Task: estimate the r2SCAN+rVV10 result for monoclinic Hg$_{3}$SeS$_{2}$(101) surface in Cc, no. 9.
Answer: specific surface energy 0.35 J/m²

Q: What does DD-r2SCANH with spin-orbit coupling give for pyrochlore Lu2Ge2O7 in Fd-3m?
A: The DD-r²SCANH E$_{g}$(min. direct) − E$_{g}$(fundamental) is 0.19 eV.

Q: What does r²SCAN give for the (110) surface of Ta14NbSn in Cmmm?
A: The specific surface energy is 2.62 J/m².

Task: estimate the HSE result for LiZnAsS4 in I-4.
Answer: calculated band gap E$_{g}$ 3.07 eV

Task: estimate the HSE result for rhombohedral CoAlGe$_{2}$Te$_{6}$ in R3, no. 146.
Answer: calculated band gap E$_{g}$ 1.52 eV

Task: estimate the PBEsol against the same mixture relaxed again result for LaBiO in P4/nmm (compare: mixture).
Answer: formation energy with respect to competing phases (PBEsol) 23 meV per atom

Task: estimate the r2SCAN+rVV10 result for a neutral missing Te atom (v$_{\mathrm{Te}}$) in cubic Na$_{2}$HgTe in Fm-3m, no. 225.
Answer: M$_{tot}$(with vacancy) − M$_{tot}$(pristine) 0.00 μB

Q: What does r²SCAN give for monoclinic MgCdBe$_{2}$S$_{4}$ in Pc, no. 7?
A: The mean atomic volume is 18.6 A^3/atom.

Q: What does r²SCAN give for hexagonal ZnWN$_{2}$(10-10) surface in P6$_{3}$mc, no. 186?
A: The WF is 3.76 eV.

Q: What does r²SCAN give for hexagonal Ca$_{12}$Sb$_{3}$(BO$_{3}$)$_{4}$As in P6$_{3}$/mmc, no. 194?
A: The heat of formation is -2.61 eV/atom.

Task: estimate the r2SCAN+rVV10 result for trigonal SrBr$_{2}$ (strontium dibromide) in P-3m1, no. 164.
Answer: bulk modulus B 14 GPa

Task: estimate the r²SCAN result for cubic Ra$_{2}$RhH$_{6}$(111) surface in Fm-3m, no. 225.
Answer: WF 1.52 eV